compound, space group, system, functional, remark, result
Au1 F6 Pd1 Rb2, "Fm3̄m, #225", -, GGA-PBEsol, "doubtful: a missing or small moment may come from starting with too little spin, or none", average DOS within approximately ±0.2 eV of the Fermi level 0.292 states/eV per atom
In2 S2 Se1, "Cc, #9", -, r²SCAN, -, "softest optical mode frequency at q = 0 (negative if unstable) 39.96 cm⁻¹; mean clamped-ion dielectric constant 5.659; n_avg (long-wavelength limit, mean over directions) 2.379"
Pt2 S3 Se5 Ti2, "Pm, #6", +2.25% [001] uniaxial strain, HSE06+D3(BJ), doubtful, calculated electronic band gap 0.24 eV
Pd1 Si1 Ti1, "P6̄m2, #187", -, DFT-LDA, -, volume per atom 14.1 Å^3/atom